Computed values

Formula; Symmetry; Case; Theory; Remark; Result
diamond-cubic germanium; No. 227; substitutional I atom (I_Ge), growth conditions chosen to minimise the dopant's formation energy, chemical potentials of -1.06 eV (I) and 0 eV (Ge) referenced to the elements; r2SCAN with HSE06 band edges; "an unsure finite-size correction; not checked against measurements"; "formation energy in the +3 charge state with the Fermi level at the valence band maximum 4.15 eV; formation energy in the +2 charge state with the Fermi level at the valence band maximum 3.99 eV; formation energy in the +1 charge state with the Fermi level at the valence band maximum 4.22 eV; formation energy in the 0 charge state with the Fermi level at the valence band maximum 4.77 eV; formation energy in the -3 charge state with the Fermi level at the valence band maximum 7.48 eV; formation energy (E_F = E_g/2) 4.60 eV"
clean α-Al₂O₃(0001) surface with an adsorbed Pt_5 cluster; -; best structure from the search, no reaction with the substrate; rev-vdW-DF2; "the same calculation in r2SCAN+rVV10 missed its lab check; the program warned about an electronic state"; per-atom atomization energy of the supported cluster, to free atoms and the bare surface 4.12 eV
beta-silicon nitride; No. 176; B in an interstitial position (Bᵢ), [defect] = 1×10²⁰ cm⁻³, q = +1, ignoring scattering from mobile carriers; PBEsol (partly with r2SCAN force constants) + T-matrix and Boltzmann transport; "the same calculation in r2SCAN missed its lab check on dopants that give free carriers; the defect's scattering is probably a little low; this method makes the pure crystal's conductivity far too high"; "average inverse relaxation time for phonon-defect scattering at 2 THz (force-constant change ΔK only) 1.2 ns⁻¹; average inverse relaxation time for phonon-defect scattering at 3 THz (force-constant change ΔK only) 15 ns⁻¹; average inverse relaxation time for phonon-defect scattering at 4 THz (force-constant change ΔK only) 18 ns⁻¹; average inverse relaxation time for phonon-defect scattering at 6 THz (force-constant change ΔK only) 96 ns⁻¹; average inverse relaxation time for phonon-defect scattering at 8 THz (force-constant change ΔK only) 120 ns⁻¹; average inverse relaxation time for phonon-defect scattering at 12 THz (force-constant change ΔK only) 140 ns⁻¹"
gas-phase reaction InH2Me → InH2 + Me; -; -; ωB97M(2)//PBE0-D3(BJ); not checked against measurements; bond-breaking enthalpy at 298 K 273.7 kJ/mol
amorphous Si4O5N2; -; one HCl molecule, at one cell's bottleneck, in a ring of 8 Si, 4 N and 4 O atoms, centred 1.86 Å from the nearest atom of the undisturbed glass, closest contact H to O 2.03 Å; rev-vdW-DF2 on r2SCAN+rVV10 geometries; "not checked against measurements; a learned potential made the glass; for the intact gas, which may also react with the glass"; "E_a for permeation (highest transition state on the easiest route through the glass vs. the free gas) 3.03 eV; activation energy for diffusion, from the most stable site to the top of the easiest path through the glass 3.24 eV"
aqueous cleavage of the Si-N bond of Si(OPO(OH)2)(OH)2-NHSiH3 (a cluster model of nitride in phosphoric acid) by acid hydrolysis with H3O⁺; -; extra explicit waters: 3, etchant: 1 M, mechanism: associative; LC-ωPBE-D3(BJ)/SMD//B3LYP-D4; this method missed its lab check; "Gibbs energy change ΔG for forming the prereaction complex from the separated reactants at 25 °C 13.4 kJ/mol; relative Gibbs energy of TS1 (Si-O formation, 25 °C, separated reactants taken as zero) 23.6 kJ/mol; ΔG for forming the first intermediate, an adduct, from the separate reactants at 25 °C 0.4 kJ/mol; G_rel of the 2nd TS (H transfer, 25 °C, reference: reactants at infinite separation) 6.6 kJ/mol; free energy of intermediate 2 (an adduct) with respect to the isolated reactants at 25 °C 2.1 kJ/mol; ΔG(TS3, Si–N cleavage) vs. separated reactants at 25 °C 23.3 kJ/mol"
amorphous indium gallium zinc oxide with an atomic ratio of In:Ga:Zn = 2:1:1; -; "In atom (bonded to 5 O; 2.43 Å from the defect) at interstitial H (charge +1; as a hydroxyl; nearest metals In at 2.4 Å, In at 2.5 Å, Ga at 2.6 Å, In at 2.8 Å and In at 3.0 Å)"; LAK on r2SCAN geometries; "such values missed their lab check, which had only other elements; a learned potential made the glass"; ¹¹⁵In nuclear quadrupole coupling constant (C_Q) 226 MHz
gaseous BaBr; -; name: barium monobromide; binary-encounter-Bethe (BEB) theory on Hartree-Fock orbitals with an ωB97M-V threshold; "not checked against measurements; too low, as an outer core shell is left out"; "maximum total ionisation cross section by electron impact 11.3 Å²; electron energy E_max at peak ionization cross section 37 eV"
pristine Cu(111); -; "reaction SiH2I2 → SiHI2* + H* at a full inhibitor layer of aniline (bound by aniline → C6H6N* + ½ H2; 5.4 per nm²), less one molecule per cell,, 10 Pa gas pressure, 1.48 nm² cell"; transition-state theory on optB88-vdW//r2SCAN+rVV10; "not checked against measurements; assumes that the H is carried off; from a constrained structure, not a true saddle; the top may be a constrained point on the way into the layer; with estimated vibrations"; "lg(r_net / s⁻¹) per site, competing pathways excluded, T = 250 °C -4.0; lg(r_net / s⁻¹) per site, competing pathways excluded, T = 400 °C -3.4; lg(r_net / s⁻¹) per site, competing pathways excluded, T = 550 °C -2.9"
gaseous WOBr4; -; 10 Pa diluted in 100 Pa N₂; unimolecular rate theory on r2SCAN-D4//PBE0-D3(BJ); the same calculation in ωB97M-V missed its lab check on main-group rates; "log10(k_max / s⁻¹) for total one-step unimolecular decomposition at 100 °C, with k_max an upper bound -13.8; log10(k_max / s⁻¹) for total one-step unimolecular decomposition at 200 °C, with k_max an upper bound -7.6; log10(k_max / s⁻¹) for total one-step unimolecular decomposition at 300 °C, with k_max an upper bound -3.9; log10(k_max / s⁻¹) for total one-step unimolecular decomposition at 400 °C, with k_max an upper bound -1.4; temperature at which the maximum estimate of the total one-step unimolecular dissociation rate reaches 0.01 s⁻¹ 370 °C"
free-standing (1̄01) slab of monoclinic (P21/c) ZrO₂ with 8 cation layers; -; HCl uptake: 3 per 35 Å² per face; r2SCAN+rVV10; not checked against measurements; "relative change in interlayer spacing from the bulk value for cation layers 1 and 2 (layer 1 at the surface, mean of the two faces) 3.9 %; relative change in interlayer spacing from the bulk value for cation layers 2 and 3 (layer 1 at the surface, mean of the two faces) 1.4 %; relative change in interlayer spacing from the bulk value for cation layers 3 and 4 (layer 1 at the surface, mean of the two faces) 0.5 %; relative change in interlayer spacing from the bulk value for cation layers 4 and 5 (layer 1 at the surface, mean of the two faces) 1.5 %"
ZnF₂ (110); -; ligand transfer F* + SiHCl(CH3)2 → Cl* + SiHF(CH3)2, which hands Cl to a top Zn atom (originally bonded to 5 F), 1.65 nm² supercell; r2SCAN+rVV10; not checked against measurements; "reactant adsorption energy before reaction (negative means binding) -1.16 eV; E_rxn, isolated reactants to isolated products -0.50 eV; reaction energy from the separated reactants to the adsorbed products, before desorption -1.15 eV; E_des(product) 0.65 eV; ΔE_rxn (separated reactants → separated products, lowest-energy surface configuration found) -0.65 eV"
HfO₂ film on the GaN(0001) substrate; -; "Hf atom (bonded to 7 O at 2.04 to 2.23 Å; 3.4 Å into the amorphous HfO2 from the interface at the N face (000-1) of GaN) in a stack"; r2SCAN ΔSCF on HSE06 geometries; "atoms' shifts narrowly missed their lab check; one small model of the interface; the frozen core made Hf's shifts 21% too large in test molecules"; hafnium 4f binding energy minus its average over the interior of the amorphous HfO₂ layer -0.39 eV
Zn-V co-doped wurtzite AlN with 25% Zn and 12.5% V on the cation sites; -; zero stress, single Al₃₀Zn₁₂V₆N₄₈ SQS, monodomain state; HSE06; the same calculation in r2SCAN+rVV10 missed its lab check; "d33 piezoelectric coefficient 5.9 pm/V; d31 piezoelectric coefficient -2.3 pm/V; d15 piezoelectric coefficient -1.8 pm/V; effective thin-film piezoelectric constant d33,f, clamped in plane, along c 4.21 pm/V"
rutile-type TiO₂ incorporating 1 Be on the Ti sublattice and 1 Be in the interstices per 16 formula units; -; zero-stress geometry in C2/m, lowest-energy atomic arrangement found, directions of the perfect rutile cell, taking a ≤ b; LDA; "the same calculation in PBEsol on the r2SCAN+rVV10 structure missed its lab check; the rutile cell is partly reconstructed; the rutile cell can't hold a distortion that may lower it"; "ε_∞,aa 6.75; electronic dielectric constant ε_∞ along b 7.00; high-frequency dielectric constant along c 7.93"
amorphous SiOCN (hydrogen content 11 at.%, cell composition Si₄₀O₄₀N₁₈C₁₀H₁₄); -; reaction Si-C + NH3 → Si-NH2 + H-C of one molecule with one Si-C bond, at one 1.98 Å bond picked for a low transition state and for a low product, with the attacked Si bonded to 2 O, 1 N and 1 C, and the leaving C to 2 H and 2 Si at angles of 97°, 109° and 140° to the bond; PBE0-D3(BJ) on r2SCAN+rVV10 geometries; the glass is a bond-switching model; "computed zone-center band gap of the bare supercell before adding the molecule 6.46 eV; computed band gap E_g of the simulation cell (Γ point, pre-reactive complex) 6.44 eV; computed E_g (Γ point, TS) 4.92 eV; computed product-state energy gap of the cell at the Gamma point 6.53 eV"